First-principles data

compound & symmetry & system & method & remark & result & experiment \\
\hline
WVS2Se2 & #187 & - & PBE+D3(BJ) & - & net spin moment 0.12 μB per atom & - \\
Sn2Ge2Se5S3 & - & sheet, +1.2% biaxial strain in its plane & LDA & - & CBM effective mass 0.37 m_e & - \\
V2TaCrC4 & C2/m & on the lattice of V2TaMoC4 & PBE & - & net spin moment 0.16 μB per atom & - \\
SnVSe$_{4}$ & - & 2D sheet, uniaxially strained in-plane by +1%, normal to a shortest lattice vector & PBEsol & doubtful & net spin moment 0.13 μB per atom & - \\
Sc2Ga2AlN5 & R3m & - & MACE-MPA-0 (machine-learned potential) & without LO-TO splitting & highest-frequency Γ mode without LO–TO splitting 684 cm-1 & - \\
rhombohedral dysprosium orthogallate (DyGaO$_{3}$) & No. 161 & - & HSE06 & - & highest spin moment of any atom 4.933 μB & - \\
Al2PAs & P-4m2 & +1.2% biaxial strain in the (001) plane & GFN1-xTB (tight binding) & - & strain energy 1.748 meV atom⁻¹; average in-plane stress (tensile positive) 1.065 GPa & - \\
monoclinic InSc$_{4}$YN$_{6}$ & No. 8 & - & PET-OMat-S (machine-learned potential) & - & incompressibility 179 GPa & - \\
orthorhombic PdTi$_{2}$TaSi$_{4}$ & No. 47 & pressure: 10 GPa & PET-OMAD-S (machine-learned potential) & - & mean atomic volume 13.6 Å^3/atom & - \\
Cd3PAs & P-6m2 & - & PBE+D3 & - & density of states within about 0.2 eV of the Fermi energy 0.109 states/eV per atom & - \\
hcp iron & No. 194 & uniaxial [11$\bar{2}$0] strain of +3%, laterally clamped & AM05 & doubtful & density of states within about 0.2 eV of the Fermi energy 1.295 states/eV per atom; avg. Fermi velocity v$_{F}$ 3.479 10⁵ m/s & - \\
La2PbSnO6 & I4/m & - & PBE & - & formation enthalpy -2.22 eV/atom & - \\
rhombohedral AgLuPF & No. 160 & - & PET-MAD-S 1.6+D3(BJ) (machine-learned potential) & - & frequency of the lowest Γ-point optical mode (negative values denote imaginary frequencies) 88.04 cm-1 & - \\
hexagonal ordered InSe$_{0.75}$S$_{0.25}$ & No. 187 & - & optB88-vdW & doubtful: the gap is so narrow that the bands may be inverted & CBM effective mass 0.07 m_e & - \\
IrCo & R-3m & -1.6% biaxial strain in the (0001) plane & WC & - & net spin moment 0.00 μB per atom & - \\
Ge3Si5 & Pm & -0.8% uniaxial strain along [100] & PBE & - & computed direct band gap 0.227 eV & - \\
SnBiScSe4 & - & sheet & PBE & - & mean nearest-neighbour distance 2.840 Å; distance between the outermost atomic planes 10.21 Å; lattice constant a 4.101 Å; Sc-site bond length averaged over the 6 nearest neighbours 2.792 Å & - \\
hexagonal potassium antimonide (K$_{3}$Sb) & No. 194 & pressure: 3 GPa & GW (G₀W₀@PBEsol) & - & computed direct band gap 1.118 eV & K3Sb (hexagonal, P63/mmc): band gap = 1.1 eV (n-type photocathode) \\
rhombohedral MoTeSe & No. 160 & (0001) plane strained biaxially by +2% & PBE+D3(BJ) & - & strain energy 9.083 meV atom⁻¹; average in-plane stress (tensile positive) 3.412 GPa & - \\
hexagonal HgAuNa & No. 187 & - & PBE & - & frequency of the lowest Γ-point optical mode (negative values denote imaginary frequencies) 39.36 cm-1 & - \\
Ni3Pd & Pmm2 & - & LDA & - & formation enthalpy 0.09 eV/atom & - \\
orthorhombic WSiC$_{2}$ & No. 31 & +2.25% (010) biaxial strain, out-of-plane dimension fixed & r2SCAN & - & density of states within about 0.2 eV of the Fermi energy 0.453 states/eV per atom & - \\
NbZrSi2O8 & I-4m2 & +3.6% uniaxial strain along [001] & SCAN & - & density of states within about 0.4 eV of the Fermi energy 0.235 states/eV per atom & - \\
orthorhombic MoHfAg$_{2}$F$_{12}$ & No. 65 & uniaxial [010] strain of -2% & PBE0 & doubtful: the step to a band edge, which was taken from another method's bands, may not hold here & computed direct band gap 1.387 eV & - \\
K2NiF4-type CrSr$_{2}$O$_{4}$ & - & - & r2SCAN & - & density of states within about 0.2 eV of the Fermi energy 0.425 states/eV per atom; DOS spin polarization near E$_{F}$ 100 %; highest spin moment of any atom 2.009 μB & - \\
cubic BiLiCs$_{2}$Br$_{6}$ & No. 225 & uniaxial [111] strain of +1%, laterally clamped & PBE0@PBE & - & computed direct band gap 4.819 eV & - \\
TaNb2VO10 & Pm & -1.2% uniaxial strain along [010] & PBE & - & mean atomic volume 13.7 Å^3/atom & - \\
monoclinic ordered Ta$_{0.25}$Nb$_{0.75}$N & No. 5 & [100]–[001] shear strain: +0.75% & PBEsol & - & mean nearest-neighbour distance 2.202 Å; min. Ta–1NN distance 2.200 Å; longest Ta bond length in the first coordination shell 2.237 Å & - \\
cubic barium titanium oxide & - & - & PBEsol & - & incompressibility 180 GPa & bulk modulus = 200 GPa (cubic perovskite) \\
trigonal Y$_{3}$C$_{2}$Br & No. 164 & +1.5% (0001) biaxial strain, out-of-plane dimension fixed & LDA & - & mean nearest-neighbour distance 2.543 Å; min. Br–1NN distance 3.080 Å; longest Br bond length in the first coordination shell 3.080 Å & - \\
cubic Pd$_{6}$FeMn & No. 225 & +3% (001) biaxial strain, out-of-plane dimension fixed & PBE & doubtful & DOS spin polarization near E$_{F}$ -29.10 % & - \\
RuCrN2 & P3m1 & - & PET-OMat-S (machine-learned potential) & - & mean atomic volume 11.0 Å^3/atom & - \\